DFT results

Q: What does HISS give for C6H4F8N2O6 in P-1 (pressurized to 2 GPa) (remark: doubtful)?
A: The effective mass of electrons is 5.79 m0.